DFT results

WLiCsS4 (space group No. 82) / HSE / calculated direct band gap 2.87 eV
NiRb3O2 (space group No. 136) / r²SCAN / maximum on-site magnetic moment 0.82 μB / volume magnetization μ0M 0.08 T / energy of the lowest non-ferromagnetic order relative to the ferromagnetic state 0.0 meV per magnetic atom
CrSCl (space group F-43m) / r2SCAN+rVV10 / maximum on-site magnetic moment 2.79 μB / volume magnetization μ0M 0.00 T / energy of the lowest non-ferromagnetic order relative to the ferromagnetic state -3.8 meV per magnetic atom
LiNbN2 (space group Fdd2) / r2SCANh / calculated direct band gap 1.85 eV / mass per unit volume 5.25 g cm⁻³
Tl3NbS4 (space group I-43m), species: O2, start: crystal / r²SCAN / −ΔE_rxn for O2 uptake 4.63 eV per molecule / first-step gravimetric O2 capacity 5.0 %
Cu5LuS4 (space group No. 31) / r²SCAN / net magnetic moment μ 0.00 μB/atom
Fe2O3 (space group No. 160) / r2SCAN+U / maximum on-site magnetic moment 4.03 μB / volume magnetization μ0M 0.00 T / energy of the lowest non-ferromagnetic order relative to the ferromagnetic state -201 meV per magnetic atom [experiment: Fe2O3 (maghemite (γ), inverse spinel, Fd-3m): saturation magnetisation 0.522 T; Fe2O3 (α, R-3c): ordered moment 4.9 μB (for Fe)]
ThCaI6 (space group No. 163) / r2SCAN+rVV10 / heat of formation -1.52 eV atom⁻¹
MoCsF6 (space group No. 12) / GGA-PBE / net magnetic moment μ 0.12 μB/atom
RhCoSi2 (space group No. 4) / r2SCAN+rVV10 / heat of formation -0.61 eV atom⁻¹
TaW2BP2 (space group Amm2) / GGA-PBE / heat of formation -0.52 eV atom⁻¹
Mn2TeO6 (space group No. 162) / r2SCAN+U / heat of formation -1.54 eV atom⁻¹
Bi2OCl2F2 (space group No. 12), (001) slab / r2SCAN+rVV10 (remark: perhaps lowered by a distortion) / surface energy γ 0.19 J/m^2
Be2CaSe3 (space group No. 36) / HSE / calculated direct band gap 3.30 eV
CaYAlO4 (space group I4mm) / r²SCAN / heat of formation -3.51 eV atom⁻¹
Cr2CsF7 (space group No. 63) / r2SCAN+rVV10 / bulk modulus B 44 GPa